monoclinic zirconia [P21/c], nearest-neighbor Cl_O–O_i pair, charge -2, spin 1/2, on the O site with 3 Zr at a mean 2.09 Å, about C1 symmetry, nucleus: Zr with 7 O at 2.06 to 2.28 Å, 3.15 Å from the atom with the most spin by PBEsol on HSE06 geometries (remark: hardly checked against measurements for such a metal; much of the isotropic part may be the PAW potential's error; the isotropic part is numerically unsure by about 3 MHz; the orbital term is left out, and may be large; the isotropic part lacks core polarization) -> isotropic ⁹¹Zr hyperfine coupling a 19.4 MHz